{"compound": "free-standing cubic (P-43m) ZrO2(111) slab with 5 cation layers", "system": "at +1.5% biaxial strain, bare, held to its symmetry", "method": "r2SCAN+rVV10", "remark": "not checked against measurements; keeps its phase only while its symmetry is held", "surface stress along the cell's 7.33 Å edge (positive if tensile) [N/m]": 5.09, "surface stress perpendicular to the cell's 7.33 Å edge (positive if tensile) [N/m]": 5.08, "magnitude of the shear surface stress along the cell's 7.33 Å edge [N/m]": 0.00}